{"compound": "the third transition state in the aqueous cleavage of the Si-Si bond of SiF3-SiH2CH3 (a cluster model of carbon-doped silicon) by F⁻", "system": "3 further explicit waters, etchant at 1 mol/L, associative path; at this point: Si-Si breaks and H transfer", "method": "B3LYP-D4/C-PCM", "Si-Si distance (bond to the leaving group) [Å]": 2.962, "magnitude of the imaginary frequency [cm-1]": 1153}